Computed values

## single Ti atom on freestanding monolayer h-BN with one N vacancy
rev-vdW-DF2 on r2SCAN+rVV10 geometries results
remark: not checked against measurements; a trap on the path costs more to leave
crossing barrier from the upper face to the lower face, with the landed adatom as initial state: 1.93 eV
energy barrier for penetration through the sheet from below, measured from the landing site: 1.93 eV

## gas-phase dissociative ionization e⁻ + AuMe(C2H4) → AuMe + C2H4⁺ + 2 e⁻
PBE0-D3(BJ)//ωB97X-D3(BJ) results
remark: not checked against measurements
Eth (thermochemical, 0 K): 11.47 eV